Task: estimate the the free ion's multiplets result for Sm2Mg3In (space group R-3m, No. 166).
Answer: free f ion's effective moment at 300 K 1.6 μB

Q: What does r2SCAN meta-GGA give for MgSn2As2 (space group R-3m, No. 166)?
A: The density is 5.67 g/cm³, the cohesive energy is 3.05 eV/atom and the states at Fermi level is 0.23 per eV per atom.

Q: What does r2SCAN meta-GGA give for ScPt2Ga (space group Fm-3m) (no spin)?
A: The density is 13.02 g/cm³, the cohesive energy is 5.57 eV/atom and the states at Fermi level is 0.41 per eV per atom.

Q: What does G0W0 with spin-orbit coupling give for PdBrCl (space group P21)?
A: The theoretical band gap is 1.7 eV.

Q: What does r2SCAN+rVV10 give for Re3O5Cl8 (space group C2, No. 5) (remark: the magnetic order is undecided)?
A: The net moment is 0.1 μB/atom.

Q: What does r2SCAN meta-GGA give for LiBeP (space group P4/nmm, No. 129)?
A: The net moment is 0.0 μB/atom.

Q: What does DFT (PBE) give for Mn2Ga2S5 (space group P-3m1, No. 164)?
A: The net moment is 0.0 μB/atom.

Task: estimate the r2SCAN+rVV10 result for Ba2ScRuO6 (space group Fm-3m, No. 225).
Answer: density 6.42 g/cm³, energy above competing phases -109 meV/atom and cohesive energy 6.09 eV/atom

Q: What does DFT (PBE) give for Ti2MoIr3Ga3 (space group R-3c)?
A: The volume is 15 Å³/atom.

Q: What does DFT (PBE) give for CsGdZnSe3 (space group Cmcm, No. 63)?
A: The theoretical least direct gap is 1.52 eV.

Task: estimate the r2SCAN meta-GGA result for Hf2TiCo3As3 (space group P3m1, No. 156).
Answer: net moment 0.0 μB/atom

Q: What does r2SCAN meta-GGA give for Li3BO3 (space group P-1)?
A: The net moment is 0.0 μB/atom.

Task: estimate the HSE06 hybrid DFT result for CsTl3Cl4 (space group P4/mmm).
Answer: theoretical band gap 3.3 eV

Task: estimate the HSE06 hybrid DFT result for LiAgTe (space group I4/mmm).
Answer: theoretical band gap 2.3 eV

Task: estimate the r2SCAN meta-GGA result for Si2B2O7 (space group P6mm, No. 183).
Answer: energy of formation -2.8 eV/atom

Q: What does r2SCAN+U give for Ag3MnO4 (space group P-43n, No. 218)?
A: The largest atomic moment is 1.64 μB, the magnetisation is 0.00 T and the lead of parallel spins over the best other order is -16.3 meV per magnetic atom.

Q: What does r2SCAN meta-GGA give for Y3UOs4 (space group Im-3m)?
A: The energy of formation is -0.1 eV/atom.

Q: What does r2SCAN meta-GGA give for CeIrAl4 (space group Cmcm, No. 63)?
A: The net moment is 0.1 μB/atom.

Q: What does r2SCAN+rVV10 give for KSnSb (space group P63mc)?
A: The net moment is 0.0 μB/atom.

Task: estimate the r2SCAN meta-GGA result for ordered Cs0.5Li0.5F (space group C2/c, No. 15).
Answer: density 4.17 g/cm³, energy above competing phases -5 meV/atom and cohesive energy 4.02 eV/atom

Task: estimate the r2SCAN+U+rVV10 result for NiInCl3 (space group P6_3/mmc, No. 194).
Answer: largest atomic moment 1.65 μB, magnetisation 0.00 T and lead of parallel spins over the best other order -9 meV per magnetic atom

Task: estimate the r2SCAN meta-GGA result for KAu2Sn2 (space group I4/mmm).
Answer: volume 27 Å³/atom

Task: estimate the r2SCAN+U result for CoPtRh2O6 (space group R3, No. 146) (remark: the magnetic order is undecided).
Answer: largest atomic moment 2.55 μB, magnetisation 0.00 T and lead of parallel spins over the best other order 0.0 meV per magnetic atom

Task: estimate the r2SCAN meta-GGA result for GdHfRu6B4 (space group Pmmm, No. 47).
Answer: net moment 0.5 μB/atom